[PBEsol] HfTaW2Si2 (Fmm2), (110) surface, 6.5 Å film: vacuum work function = 4.26 eV
[r2SCAN+SOC] Ti4Ir3 (P63/m): density of states within about 0.4 eV of the Fermi energy = 0.598 states/eV per atom
[HSE06] ordered PbSe0.75Te0.25 (Cmmm), neutral native Pb interstitial (Pb_i), 32-atom cell: calculated E_gap (HOMO-LUMO) = 0.020 eV
[HSE06] Ti3Co2Ga3 (P-62m), (10-10) surface, 11.4 Å film (remark: doubtful: it includes the strain energy of another functional's geometry): E_surf = 2.52 J m-2
[LDA] NaLi2BiO4 (Fmmm) (remark: doubtful: it includes the strain energy of another functional's geometry): mixing enthalpy with respect to I4/mmm Li3BiO4 and I4/mmm Na3BiO4 = 9.736 meV atom⁻¹
[PBEsol] Nb2PtPd9 (P4/mmm), neutral Pt-on-Nb antisite, 24-atom cell, from the pure elements (remark: doubtful): energy of formation = 1.62 eV
[r2SCAN] ordered Ga0.5Al0.5Sb (P-4m2), substitutional Sn on the Ga site (Sn_Ga) (site 1 of 2), 1 in 6: calculated widest gap in the density of states around E_F = 0.606 eV, calculated E_gap (HOMO-LUMO) = 0.000 eV
[DD-r2SCANH] GaAl2P2Sb (I-4m2), substitutional Zn on the Al site (Zn_Al), 1 in 10: calculated E_gap (HOMO-LUMO) = 0.000 eV
[LDA] lanthanum platinum borocarbide (I4/mmm), (100) face, 9.6 Å film (remark: doubtful: it includes the strain energy of another functional's geometry): E_surf = 2.08 J m-2
[r2SCAN] Zr6PtSb2 (P31m), substitutional Bi on the Sb site (Bi_Sb), 1 in 12: density of states within about 0.4 eV of the Fermi energy = 0.659 states/eV per atom
[r2SCAN] Cr3Si-type Ti3Pt, substitutional Re on the Ti site (Re_Ti), 1 in 24: density of states within about 0.4 eV of the Fermi energy = 1.054 states/eV per atom
[HISS] V3C (Pnma), (010) face, 16.4 Å film (remark: doubtful: it includes the strain energy of another functional's geometry): E_surf = 2.94 J m-2
[HSEsol] CaYPt2 (Fm-3m), (110) face, 12.1 Å film: calculated bandgap energy = 0.00 eV
[mBEEF] Au3Ag7Zn (P3), neutral Au interstitial, 33-atom cell (remark: doubtful): density of states within about 0.4 eV of the Fermi energy = 0.246 states/eV per atom
[PBEsol] HfGaAl2 (I4/mmm), Zn substituting for Al, 1 in 18: substitutional energy = 0.52 eV
[PBEsol+DMFT] LaCuO3 (R-3c): maximum long-time d-shell magnetic moment in the paramagnetic phase = 0.102 μB, largest instantaneous d-shell magnetic moment = 0.942 μB
[r2SCAN] Nb3MoAl2C2 (P3m1), (11-20) surface, 7.7 Å film: E_surf = 2.68 J m-2
[LDA] YRuP (P-62m): density of states within about 0.4 eV of the Fermi energy = 0.357 states/eV per atom
[PBEsol] Ti2Pd2Ag, (100) film, about 15 Å thick (on the ordered crystal's own axes), with Au for the outermost Pd: total magnetic moment per atom = 0.11 Bohr magnetons per atom
[r2SCAN] NbNi8, (100)-oriented film, about 11 Å thick ({110} on the underlying cubic axes): density of states within about 0.2 eV of the Fermi energy = 0.872 states/eV per atom, spin polarization ratio near the Fermi energy = -68.15 %, highest spin moment of any atom = 0.957 μB
[r2SCAN] RhIn5 (I4/mcm), neutral vacancy on the In sublattice (V_In) (9-fold site), 24-atom cell: density of states within about 0.4 eV of the Fermi energy = 0.360 states/eV per atom
[HSE06] CuIn5S4Se4 (P-42m), neutral Se vacancy, 28-atom cell, from the pure elements (remark: doubtful: it includes the strain energy of another functional's geometry): energy of formation = 2.03 eV
[PBEsol] LiSr3TaO6 (R-3c), neutral vacancy on the Ta sublattice (V_Ta), 44-atom cell: total magnetization of the cell = 5 μB, highest spin moment of any atom = 0.517 μB
[r2SCAN] ilmenite-type ZnGeO3 (R-3), Cu substituting for Zn, 1 in 8: substitutional energy = 2.50 eV
[PET-OMat-S (machine-learned potential)] strontium copper tungstate (I4/m), (100) face, 10.7 Å film: E_surf = 0.89 J m-2
[LDA] Ti4CP2N (P-3m1), (11-20) surface, 6.3 Å film: vacuum work function = 4.12 eV
[r2SCAN+rVV10] Pt3TeSSe4 (P3m1), substitutional Fe on the Te site (Fe_Te), 1 in 4: density of states within about 0.4 eV of the Fermi energy = 0.239 states/eV per atom, spin polarization ratio near the Fermi energy = 10.69 %, total magnetization of the cell = 4.295 μB, highest spin moment of any atom = 3.542 μB
[r2SCAN] ordered ZnS0.5Se0.5 (Pmc21), substitutional Cu on the Zn site (Cu_Zn) (site 3 of 4), 1 in 16: substitutional energy = 1.74 eV
[HISS] CrFeCoGa (F-43m), (110) surface, 8.0 Å film: density of states within about 0.2 eV of the Fermi energy = 0.220 states/eV per atom, spin polarization ratio near the Fermi energy = 22.50 %, highest spin moment of any atom = 3.660 μB
[r2SCAN] Pb3SnS3Se (R3m), (11-20) face, 4.2 Å film: ionization energy = 4.82 eV
[r2SCAN] NaTi5Se8 (C2/m): density of states within about 0.4 eV of the Fermi energy = 0.669 states/eV per atom
[PBEsol] VRh3 (Pm-3m), Sn substituting for V, 1 in 8: density of states within about 0.4 eV of the Fermi energy = 0.739 states/eV per atom